Simulation summary

1. Cu(100) (clean surface), Cl atom (bonded to 4 Cu of the surface; one of 2 alike) of reacted Cl2 (split into 2 × Cl (on Cu)), coverage 0.99 × 10¹⁴ cm⁻²: r2SCAN+rVV10 (remark: other products may be lower) minimum Cl–Cu bond distance to the substrate 2.45 Å, d_max(Cl–Cu) to the surface 2.46 Å, perpendicular height above the outermost heavy atom of the adsorbate-free substrate 1.7 Å